RPBE//r2SCAN+rVV10 run on 5-coordinated surface site of CrF3 (01-12), reaction Cr(CH3)2* + F* + Al(CH3)3(g) → Cr(CH3)3* + AlF(CH3)2(g) at a top Cr atom (originally bonded to 5 F), 1.27 nm² cell (remark: not checked against measurements; a state may be metastable; includes a rearrangement of the surface; its electronic state is in doubt) finished: reaction energy for uptake of the ligand = 0.80 eV
RPBE//r2SCAN+rVV10 run on 5-coordinated surface site of GaF3 (01-12), reaction Ga* + F* + HBr(g) → GaBr* + HF(g) at a top Ga atom (originally bonded to 5 F), 2.01 nm² cell (remark: not checked against measurements; a state may be metastable) finished: reaction energy for uptake of the ligand = 0.02 eV
RPBE//r2SCAN+rVV10 run on α-AlF3(01-12) at the hexacoordinated surface site, reaction Al(C2H5)* + F* + C2H6(g) → Al(C2H5)2* + HF(g) at a top Al atom (originally bonded to 6 F), 1.92 nm² cell (remark: not checked against measurements; a state may be metastable) finished: reaction energy for uptake of the ligand = 3.56 eV